Calculations on Hf<sub>3</sub>N<sub>8</sub>Ta<sub>5</sub> [Pmm2] with GGA-PBEsol yield a density of states within about 0.4 eV of the Fermi level of 0.279 states/eV per atom.
With PET-MAD-S 1.6 (machine-learned potential), we obtain for Rb5NaSe3 [P-62m] a formation energy of -1.12 eV per atom.
Calculations on ordered W<sub>0.75</sub>Mo<sub>0.25</sub>SeTe [Cm] (+1.6% biaxial strain in the (100) plane) with PBE+D3(BJ) yield a longest distance from Mo to its first shell of neighbours of 2.712 Å and a strain normal to the (100) plane of -0.679 %.
Calculations on ordered Ba<sub>0.5</sub>Ca<sub>0.5</sub>TiO<sub>3</sub> [Amm2] (-0.5% biaxial strain in the (001) plane) with GGA-PBE yield a hole mass (harmonic mean over directions) of 1.309 m_e, an energy relative to the unstrained cell of 0.765 meV/atom and a mean in-plane stress, positive in tension of -1.654 GPa.
Calculations on LiAgMnF4 [P4122] with r2SCAN meta-GGA yield a magnetic moment of 0.71 μB per atom.
With vdW-DF-cx, we obtain for MnNiPdPt [Pmmm] a volume of 13.4 Å³ per atom.
With HSE06@PBE, we obtain for scheelite-type strontium tungstate a calculated band gap of 6.25 eV.
With MACE-MPA-0 (machine-learned potential), we obtain for CGe<sub>7</sub> [Cm] a formation energy of 0.28 eV per atom.